boron impurity occupying silicon site 1 in plane 4, surrounded by 4 Si, at an amorphous Ti$_{0.50}$Si$_{0.50}$ contact on silicon (sample 9)
functional: r2SCAN (VASP, relaxed, k points: 4)
segregation energy ΔE$_{seg}$ vs. bulk: -1.02 eV
Φ$_{Bn}$ shift: 0.538 eV
dopant-induced volume change ΔV: -11.7 Å^3

phosphorus substituted for silicon at site 5 (next to 1 Ti and 4 Si) in atomic layer 1 of wide sample 6 of an amorphous Ti$_{0.50}$Si$_{0.50}$ contact on silicon
functional: PET-MAD (a learned potential, unrelaxed)
segregation energy ΔE$_{seg}$ vs. bulk: -0.0855 eV

indium impurity occupying silicon site 1 in plane 4, surrounded by 4 Si, at an amorphous Ti$_{0.33}$Si$_{0.67}$ contact on silicon (sample 2)
functional: HSE06+SOC
segregation energy ΔE$_{seg}$ vs. bulk: -0.237 eV
Φ$_{Bn}$ shift: 0.454 eV

antimony impurity occupying silicon site 1 in plane 2, surrounded by 4 Si, at an amorphous Ti$_{0.50}$Si$_{0.50}$ contact on silicon (sample 15)
functional: HSE06+SOC
segregation energy ΔE$_{seg}$ vs. bulk: -0.421 eV
Φ$_{Bn}$ shift: -0.343 eV

Ga-doped a-Ti$_{0.33}$(Si,Ge)0.67/Si$_{0.5}$Ge$_{0.5}$ interface (sample 3, dopant on Si site 2 of the film, next to 2 Ti, 3 Ge and 1 Si)
functional: PET-MAD (a learned potential, unrelaxed)
segregation energy ΔE$_{seg}$ vs. bulk: -0.184 eV

sample 6 of the Si$_{0.5}$Ge$_{0.5}$/amorphous Ti$_{0.50}$(Si,Ge)0.50 junction with B in place of Si at site 3 of plane 1 (adjacent to 4 Ti and 2 Si)
functional: PET-MAD (a learned potential, unrelaxed)
segregation energy ΔE$_{seg}$ vs. bulk: 0.0877 eV

As for Si in plane 1 (site 1, with 3 Ge and 1 Si as neighbours) at a contact of amorphous Ti0.50(Si,Ge)0.50 on Si0.5Ge0.5, sample 15
functional: r2SCAN (VASP, relaxed)
segregation energy ΔE$_{seg}$ vs. bulk: -0.877 eV
Φ$_{Bn}$ shift: -0.404 eV
dopant-induced volume change ΔV: 1.94 Å^3

Ga for Si in the film (site 8, with 7 Ti and 2 Si as neighbours) at a contact of amorphous Ti0.50Si0.50 on Si, sample 23
functional: PET-MAD (a learned potential, unrelaxed)
segregation energy ΔE$_{seg}$ vs. bulk: 0.234 eV

aluminum impurity occupying silicon site 8 in plane 4, surrounded by 4 Si, at an amorphous Ti$_{0.50}$Si$_{0.50}$ contact on silicon (wide sample 7)
functional: r2SCAN (VASP, relaxed, force limit: 0.01)
segregation energy ΔE$_{seg}$ vs. bulk: -0.599 eV
Φ$_{Bn}$ shift: 0.367 eV
dopant-induced volume change ΔV: 2.08 Å^3

Se_Si at the a-Ti$_{0.50}$Si$_{0.50}$/Si contact (sample 23, plane 1, site 3, neighbours: 3 Ti, 3 Si)
functional: r2SCAN (VASP, relaxed)
segregation energy ΔE$_{seg}$ vs. bulk: -2.42 eV
Φ$_{Bn}$ shift: 0.0688 eV
dopant-induced volume change ΔV: 3.45 Å^3

S in a void of the film (site 2, with 4 Ti and 2 Si as neighbours) at a contact of amorphous Ti0.62(Si,Ge)0.38 on Si0.5Ge0.5, sample 4
functional: PET-MAD (a learned potential, unrelaxed)
segregation energy ΔE$_{seg}$ vs. bulk: -1.94 eV

In substituting for Ge in plane 1 (site 2, 2 Ge and 2 Si neighbors) at the a-Ti$_{0.50}$(Si,Ge)0.50/Si$_{0.5}$Ge$_{0.5}$ interface, sample 7
functional: PET-MAD (a learned potential, unrelaxed)
segregation energy ΔE$_{seg}$ vs. bulk: -0.172 eV

arsenic impurity occupying silicon site 1 in plane 2, surrounded by 4 Si, at an amorphous Ti$_{0.33}$Si$_{0.67}$ contact on silicon (sample 2)
functional: PET-MAD (a learned potential, unrelaxed)
segregation energy ΔE$_{seg}$ vs. bulk: -0.293 eV

substitutional Sn on Si site 9 (6 Ti and 3 Si neighbors) in the film of the amorphous Ti$_{0.50}$Si$_{0.50}$/Si contact (sample 1)
functional: r2SCAN (VASP, relaxed, spin orbit: False)
segregation energy ΔE$_{seg}$ vs. bulk: 0.678 eV
Φ$_{Bn}$ shift: -0.0661 eV
dopant-induced volume change ΔV: 8.48 Å^3